First-principles data

| Compound | System | Functional | Si-O bond distance to the departing ligand in the reactant complex [Å] | sum of Wiberg-Mayer bond orders to the leaving ligand | Relaxed force constant of the dissociating bond [N/m] | Σq_Bader over the atoms of the leaving ligand, reactant state [e] | D$_e$ to unrelaxed fragments [kJ/mol] |
|---|---|---|---|---|---|---|---|
| gas-phase reaction Si(NMe2)3(OEt) → Si(NMe2)3 + OEt | - | PBE0-D3(BJ) | 1.647 | 0.74 | 439 | -0.83 | 505 |
| gas-phase reaction SiHMe(OEt)2 → SiHMe(OEt) + OEt | - | PBE0-D3(BJ) | 1.643 | 0.77 | 458 | -0.83 | 499 |
| the gas-phase reaction Si(OH)(OtBu)3 → Si(OtBu)3 + OH | - | PBE0-D3(BJ) | 1.639 | 0.77 | 472 | -0.82 | 568 |
| gas-phase reaction SiF3(OtBu) → SiF3 + OtBu | - | PBE0-D3(BJ) | 1.590 | 0.86 | 575 | -0.78 | 527 |
| gas-phase reaction SiF4(thf) → SiF4 + THF | thf: tetrahydrofuran | PBE0-D3(BJ) | 2.243 | 0.21 | 6 | 0.05 | 73 |
| gas-phase reaction Si(NMe2)2(OiPr)2 → Si(NMe2)2(OiPr) + OiPr | - | PBE0-D3(BJ) | 1.644 | 0.74 | 447 | -0.83 | 513 |
| gas-phase reaction SiCl3(OMe) → SiCl3 + OMe | - | PBE0-D3(BJ) | 1.607 | 0.80 | 524 | -0.80 | 480 |
| gas-phase reaction SiI(OMe)3 → SiI(OMe)2 + OMe | - | PBE0-D3(BJ) | 1.614 | 0.80 | 511 | -0.81 | 492 |